w-AlN, aluminum-site hafnium complexed with aluminum-site hafnium, charge 0, spin 1, about Cs symmetry, nucleus: Al with 4 N at 1.80 to 1.90 Å, 3.28 Å from the atom with the most spin | PBEsol on HSE06 geometries (remark: the ground state is unsure) | ²⁷Al quadrupolar coupling constant: 3.37 MHz | net spin within the atom's Voronoi cell: 0.021 electrons
(Y, P) co-doped monoclinic Hf<sub>0.5</sub>Zr<sub>0.5</sub>O<sub>2</sub> (P21/c) with 3.12% Y and 3.12% P on the cation sites, cell and ions relaxed to zero stress, single Hf<sub>15</sub>Zr<sub>15</sub>YPO<sub>64</sub> SQS cell | r2SCAN+rVV10 | mean atomic charge of Y from Bader analysis: 2.24 e | mean atomic charge of Hf from Bader analysis: 2.72 e | mean atomic charge of Zr from Bader analysis: 2.68 e | mean atomic charge of P from Bader analysis: 3.85 e | mean atomic charge of O from Bader analysis: -1.36 e
•Si≡C3 defect near the SiO<sub>2</sub>/4H-SiC(1-100) interface, 0.2 Å into the 4H-SiC from interface 1, total charge 0, reaction: Si• + HF → Si-F + H | HSE06 (remark: one path at one site in one model; the released atom ends up bonded, not free; a higher saddle may be missing; not checked against measurements) | activation energy of the forward reaction: 0.87 eV
decomposition of SiBr<sub>4</sub>* into SiBr<sub>3</sub>* and Br* over the Mo/Si-terminated (110) facet of MoSi<sub>2</sub> in its tetragonal phase | harmonic transition-state theory on RPBE//rev-vdW-DF2 (remark: the barrier may be too low, as DFT didn't follow the whole path) | log10 of the forward rate constant in s⁻¹ at 200 °C: 9.1 | log10 of the forward rate constant in s⁻¹ at 300 °C: 9.6 | log10 of the forward rate constant in s⁻¹ at 400 °C: 10.0 | log10 of the reverse rate constant in s⁻¹ at 300 °C, per site at unit coverages: 4.0 | log10 of the reactive sticking coefficient at 300 °C: 0.0
the aqueous oxidation of the Ge-Si bond of Ge(SiH3)(OH)2-SiH3 (a cluster model of SiGe) by HO2⁻, 1 further explicit water, etchant at 1 mol/L, an alternative to the lowest path found, multistep oxidation | LC-ωPBE-D3(BJ)/SMD//B3LYP-D4 (remark: this method missed its lab check; with so few waters the barrier may be far off; ωB97M-V's barriers for Ge and SiGe are far above those from measured etch rates) | Gibbs free energy barrier at 25 °C (largest rise from the reactants or any preceding minimum): 30.6 kJ/mol
an intermediate of the gas-phase ligand exchange MoH(O)2Br + AlH3 → MoH2(O)2 + AlH2Br, singlet, whose only reacting bonds are the old Mo-Br and the new Mo-H | PBE0-D3(BJ)//ωB97X-D3(BJ) (remark: not checked against measurements) | relative enthalpy ΔH at 298 K (isolated reactants taken as zero): -175.5 kJ/mol
thermal ALD of Mo5Si3 on Si-terminated Mo5Si3(110) from MoOCl4, then SiH3Cl, doses: 10 Pa for 2 s then 100 Pa for 10 s, with 5 s purges | a mean-field microkinetic model on optB88-vdW//rev-vdW-DF2 (worse than guessing on published processes) (remark: this model missed its lab check; saturation is unsure, as dense layers rebuild the surface; no growth of Mo5Si3, with solid SiO2 favoured; that may be false, as this functional puts deposition too far uphill) | net number of Mo atoms deposited per unit area per cycle at 100 °C: 0.00 atoms/nm² | net number of Si atoms deposited per unit area per cycle at 100 °C: 0.00 atoms/nm² | net number of Mo atoms deposited per unit area per cycle at 200 °C: 0.00 atoms/nm² | net number of Si atoms deposited per unit area per cycle at 200 °C: 0.00 atoms/nm² | net number of Mo atoms deposited per unit area per cycle at 300 °C: 0.00 atoms/nm² | net number of Si atoms deposited per unit area per cycle at 300 °C: 0.00 atoms/nm²
w-GaN(0001) capacitor with LaO-terminated LaNiO<sub>3</sub>(001) electrodes under short-circuit boundary conditions, d = 8 cation planes, cubic perovskite LaNiO<sub>3</sub> strained onto the film lattice, single-domain state | LDA on r2SCAN+rVV10 geometries (remark: not checked against measurements; an electrode reconstructed; an interface reacted) | out-of-plane electric field in the film (negative when opposite to the polarization): -5.0 MV/cm
aqueous-phase reaction Si(CH<sub>2</sub>OH)(OH)<sub>2</sub>-OSiH<sub>3</sub> + H<sub>3</sub>PO<sub>4</sub> breaking the Si-O bond (cluster model of a low-k film or silane monolayer), 3 additional explicit water molecules, 1 M etchant, associative mechanism | B3LYP-D4/C-PCM (remark: this method missed its lab check) | Gibbs free energy at 25 °C of the upper point relative to the lower point (points taken from the ωB97M-V barrier): 65.4 kJ/mol
HCHO(ads) → CH<sub>2</sub>(ads) + O(ads) on Rh(111) at a Cl precoverage of 6.0 nm⁻², lateral cell area: 1.01 nm² | rev-vdW-DF2 (remark: not checked against measurements) | reaction energy with each species adsorbed separately: 0.15 eV
ZnTe (F-43m) with Li on 6.25% of the Zn sites (1.1×10²¹ cm⁻³), periodic array of neutral dopants, at the undoped r2SCAN+rVV10 lattice, no spin-orbit coupling | HSE06 on r2SCAN geometries (remark: not checked against measurements) | L-valley energy relative to the conduction band minimum in the undoped host: 0.398 eV | shift of the L-point conduction band valley relative to E<sub>C</sub> after doping: -0.032 eV
ordered Hf<sub>0.5</sub>Zr<sub>0.5</sub>O<sub>2</sub> (Pc), oxygen-site nitrogen complexed with hafnium-site tantalum, polar orthorhombic phase, Hf and Zr in alternate (001) planes, charge -1, spin 1/2, on the O site with 2 Hf and 2 Zr at a mean 2.19 Å, about C1 symmetry, nucleus: Ta with 1 N at 2.03 Å and 6 O at 2.06 to 2.35 Å, part of the defect and with the most spin | HSE06 (remark: transition-metal guests' couplings missed their lab check; the orbital term is left out, and may be large; the isotropic part lacks core polarization; in a test radical the isotropic part was over 25% off the all-electron value) | dipolar hyperfine coupling constant of ¹⁸¹Ta (T in A∥ = a<sub>iso</sub> + 2T): -60.4 MHz
substitutional Al on an In site with added F near the amorphous HfO<sub>2</sub>/amorphous In<sub>2</sub>O<sub>3</sub> interface, 3.0 Å deep in a-In<sub>2</sub>O<sub>3</sub>, measured from interface 1 | HSE06 (remark: one site in one model; not checked against measurements) | ΔE of the passivation reaction with F<sub>2</sub> molecules as reference, E<sub>F</sub> = midgap of a-In<sub>2</sub>O<sub>3</sub> (ΔE < 0 exothermic): -1.87 eV | ΔE of the reaction defect + HF → passivated defect + 1/2 H<sub>2</sub> at E<sub>F</sub> = midgap of amorphous In<sub>2</sub>O<sub>3</sub> (ΔE < 0 exothermic): 1.04 eV
Si(111) with a monolayer of H (one on each outermost Si atom), etch step (*Si)GeH2(OH) + H(g) → *Si• + GeH3(OH)(g) (H• breaking the last Ge-Si back bond, from the Ge side), 1.15 nm² slab model | HSE06-D3(BJ)//r2SCAN+rVV10 with a ωB97M-V cluster correction (remark: not checked against measurements) | ΔE<sub>ads</sub> prior to reaction (< 0 when bound): 0.02 eV | ΔE (separated reactants → separated products): -0.73 eV | energy of the adsorbed products relative to the separated reactants: -1.04 eV | desorption energy of the gas-phase product: 0.31 eV
the aqueous cleavage of the Ge-Si bond of GeH(SiH3)(OH)-SiH3 (a cluster model of SiGe) by HF with H3O⁺, 3 further explicit waters, etchant at 1 mol/L, its parts already together, direct path with no adduct | PBE0-D3(BJ)/SMD//B3LYP-D4 (remark: this method missed its lab check; ωB97M-V's barriers for Ge and SiGe are far above those from measured etch rates) | Gibbs free energy barrier at 25 °C (largest rise from the reactants or any preceding minimum): 153.8 kJ/mol | log10 of the per-bond transition state theory rate in s⁻¹ at 25 °C with 1 M preformed etchant complex: -14.1
amorphous In2O3, In atom (bonded to 5 O; 3.89 Å from the defect) at an O vacancy (charge +2; the missing O was bonded to 4 In; nearest metals In at 2.3 Å, In at 2.5 Å, In at 2.5 Å, In at 2.7 Å and In at 3.7 Å) | r2SCAN (remark: such values missed their lab check, which had only other elements; a learned potential made the glass) | ¹¹⁵In C_Q: -226 MHz | electric-field-gradient (EFG) asymmetry η: 0.26
molecular O<sub>2</sub> at an interstitial site in a-In-Ga-O (In:Ga atomic ratio 3:1), average over sites adjacent to voids | r2SCAN (remark: a learned potential made the glass; not checked against measurements, and a related check on crystals missed) | transition level ε(0/2-) measured down from the CBM: 0.21 eV | transition level ε(0/-) measured down from the CBM: 0.34 eV | transition level ε(-/2-) measured down from the CBM: 0.08 eV
TiN/o-Hf<sub>0.5</sub>Zr<sub>0.5</sub>O<sub>2</sub>/TiN stack in short circuit ((001)-oriented Pca2_1 film, Ti-terminated (111) electrodes), 8 cation planes thick, ordered alloy, rock-salt TiN strained to fit the film, abrupt single-domain model, polarization counted from cubic fluorite, polarized from bottom to top, with one added H atom between cation planes 1 and 2 from the bottom, one per 79 Å², neutral cell | PBEsol on r2SCAN+rVV10 geometries (remark: not checked against measurements; the defect may be spread over several sites; the film became distorted at an interface) | energy to add one H relative to H<sub>2</sub> at 0 K, uncorrected: 0.11 eV
hexagonal CdSe, iron at an interstitial site, μ<sub>i</sub> = μ<sub>i</sub>(pure element) for every species | rev-vdW-DF2 with HSE06 band edges (remark: a lower state may be missing; not checked against measurements) | defect formation enthalpy with the Fermi energy at midgap: 1.73 eV | favoured charge state with the Fermi energy at the middle of the band gap: 2 e
As dangling bond (backed by one Al, one Ga and one In) with added Br near the interface of Al<sub>2</sub>O<sub>3</sub> on As-terminated In<sub>0.5</sub>Ga<sub>0.5</sub>As(001), 0.8 Å from interface 2 on the In<sub>0.5</sub>Ga<sub>0.5</sub>As side, bottom As-terminated In<sub>0.5</sub>Ga<sub>0.5</sub>As(001) surface in contact with Al<sub>2</sub>O<sub>3</sub> | HSE06 (remark: one site in one model; the site was built around H, so may be tight; a lower structure may be missing; the passivant doesn't stay bonded at the defect; the defect moves or rebonds away from this site; not checked against measurements) | energy required to remove the Br atom to a free neutral atom at fixed defect charge -1: 2.61 eV | energy cost of removing the bound Br as a free atom with E<sub>F</sub> at the conduction band edge of In<sub>0.5</sub>Ga<sub>0.5</sub>As: 2.61 eV
hydroxyl-terminated hexagonal La<sub>2</sub>O<sub>3</sub>(0001) with a surface OH density of 10.0 nm⁻², Al atom (in C4H10Al; bonded to 2 C, and to 2 O of the surface) of the adsorbed product of the step O-H* + AlEt3 → O-AlEt2* + C2H6, coverage 0.83 × 10¹⁴ cm⁻² | r2SCAN on r2SCAN+rVV10 geometries (remark: one of several forms of this termination; the surface is metastable, as it has a lower form; the product may have lower forms) | Bader charge on Al in the ground state: 2.36 e
a Si dangling bond (backed by three O) near the interface of SiO2 on Si(001) (model 4), 3.3 Å into the amorphous SiO2 from interface 1, total charge 0, reaction: Si• + H2O → Si-OH + H | RPBE + transition-state theory with a kT/h prefactor (remark: one path at one site in one model; the bonds that change differ from those named; a higher saddle may be missing; only one step of a longer route, starting from an intermediate; not checked against measurements) | common logarithm of the zero-point-corrected back-reaction rate in s⁻¹ at 125 °C: 6.4 | common logarithm of the zero-point-corrected back-reaction rate in s⁻¹ at 400 °C: 9.3
the reaction CH3CHCH2* → CH2CHCH2* + H* on Si-terminated PtSi(011) (axes b < a < c) precovered with 15.8 Si per nm², 1.58 nm² cell | harmonic transition-state theory on optB88-vdW//rev-vdW-DF2 (remark: the same calculation in rev-vdW-DF2 missed its lab check on clean surfaces' barriers; the barrier may be too high, as the path starts above the reactants' lowest state; the surface itself rearranges; the search may have missed a lower arrangement of the layer) | log10 of the reactive sticking coefficient at 300 °C: -3.5
Mo(NH<sub>2</sub>)(PF<sub>3</sub>)<sub>3</sub>_ads → Mo(PF<sub>3</sub>)<sub>3</sub>_ads + NH<sub>2</sub>_ads on Mo<sub>2</sub>N(001) (β phase, Mo/N surface termination) | rev-vdW-DF2 (remark: this method puts whole depositions too far uphill) | reaction energy with each species adsorbed separately: 0.65 eV